First-principles data

NiRuTe4 (P21/c), 99Ru Mössbauer spectrum | r2SCAN | isomer shift against Ru metal (Ru): -0.61 mm/s | quadrupole coupling (Ru): -0.36 mm/s | field gradient Vzz (Ru): -4.68 ×10²¹ V/m² | field gradient's asymmetry (Ru): 0.20
rhodium titanium ruthenium selenide RhTiRuSe4 (Cm), 99Ru nuclear gamma resonance (NGR) spectrum | r2SCAN | isomer shift against Ru metal (Ru): -0.69 mm/s | quadrupole coupling (Ru): 0.38 mm/s | field gradient Vzz (Ru): 4.96 ×10²¹ V/m² | field gradient's asymmetry (Ru): 0.41